DFT results

Calculations on the (100) surface of Ag2NiSn [P4/nmm] (6.2 Å film) with r2SCAN (remark: doubtful: it includes the strain energy of another functional's geometry) yield a surface energy per unit area of 1.01 J/m².

With MACE-MPA-0 (machine-learned potential), we obtain for N$_{\mathrm{C}}$ in hexagonal Si$_2$CGe [No. 186] (1 of 8 replaced) a ΔE$_{sub}$ of -0.54 eV.

With AM05, we obtain for a (110) film of AlAs (about 10 Å thick) an ionisation energy of 5.30 eV.

With HSEsol, we obtain for rhombohedral Cd$_3$ZnSeTe$_3$ [No. 160] a computed max. energy gap near E$_F$ of 1.100 eV and a computed HOMO-LUMO gap of 1.100 eV.

Calculations on tetragonal lithium tantalum niobium oxide Li$_2$TaNbO$_6$ [No. 107] with PBE (remark: doubtful: it includes the strain energy of another functional's geometry) yield an energy relative to the composition-weighted average of LiNbO$_3$ and LiTaO$_3$ in their P4mm forms of 3.134 meV atom⁻¹.

With PBEsol, we obtain for orthorhombic PtNiGeSi [No. 31] a G$_{VRH}$ of 71.59 GPa and a Young's modulus E in the Hill approximation of 188.3 GPa.

With MACE-MPA-0+D3(BJ) (machine-learned potential), we obtain for Th2Se3S3 [Pm] a formation energy of -1.50 eV/atom.

Calculations on a neutral Zn vacancy in Be3ZnO4 [I-42m] (under +0.5% of biaxial strain in the (001) plane, 32-atom cell) with PBEsol yield an average nearest-neighbor outward relaxation at the defect site of 0.118 angstrom and a maximum atomic displacement in the host lattice of 0.125 angstrom.

With r2SCAN, we obtain for orthorhombic B$_5$N$_2$P$_3$(010) surface [No. 44] (14.8 Å thick film) an electron affinity (EA) of 5.19 eV.

With PBE, we obtain for Bi$_{\mathrm{Te}}$ in a sheet of HfSTe (dopant: Bi, 25%) (remark: doubtful) a work function Φ of 4.73 eV.

Calculations on monoclinic Hf$_2$GeSi$_3$ [No. 5] with PBE (remark: doubtful: it includes the strain energy of another functional's geometry) yield a formation energy of -0.47 eV/atom.

With PBEsol, we obtain for L10 NiFe(101) surface (16.5 Å thick film) a work function Φ of 4.82 eV.

Calculations on the (001) surface of Sc2GaN3 [I4/mmm] (6.6 Å film) with MACE-MPA-0 (machine-learned potential) yield a surface energy per unit area of 1.10 J/m².

When MgTi2O5 (Cmcm) is measured, the band gap is 3.6 eV (298 K). Calculations on karrooite (MgTi2O5) [Cmcm] with LDA yield a computed E$_{gap}$ of 2.71 eV.

With PBE, we obtain for neutral V$_{\mathrm{Mg}}$ in orthorhombic magnesium zinc oxide MgZnO$_2$ [No. 31] (+0.8% equibiaxial strain in (001) ∥ {0001}_hex, supercell size: 32 atoms, pure elemental reservoirs) a defect formation energy of 8.08 eV.

Calculations on tetragonal strontium lead hafnium oxide SrPbHf$_2$O$_6$(100) surface [No. 121] (11.4 Å thick film) with MACE-MPA-0 (machine-learned potential) yield a surface energy per unit area of 1.07 J/m².